With r2SCAN+rVV10, we obtain for triclinic C₉H₉NNaO₇PS [P-1, No. 2] a m*e (∥ layers) of 12 mₑ, an electron effective mass for density of states calculations of 4.8 mₑ, an effective density of states for electrons at T = 300 K of 2.6e+20 cm^-3, an energy of the next conduction band above the lowest one of 0.23 eV, a mh* of 2.7 mₑ and a hole effective mass parallel to the layers of 1.9 mₑ. With r2SCAN+rVV10, we obtain for triclinic Ca₂Al(OH)₆I·2H₂O [P1, No. 1] a m*e (∥ layers) of 0.43 mₑ, an electron effective mass for density of states calculations of 0.47 mₑ, an effective density of states for electrons at T = 300 K of 8.2e+18 cm^-3, an energy of the next conduction band above the lowest one of 2.20 eV, a mh* of 8.8 mₑ and a hole effective mass parallel to the layers of 6.4 mₑ.